DFT results

We ran TASK on interstitial H near the SiO₂/Si(110) interface (5.2 Å from interface 2 in a-SiO₂, bonded to 1 O for q = +1 and to 1 Si for q = -1) (remark: one site in one model; one charge is only metastable; a lower state of another sort isn't counted; its depth differs with its charge; the same calculation in HSE06 missed its lab check) and found that its transition level above valence band of Si (+1/0) is 1.52 eV.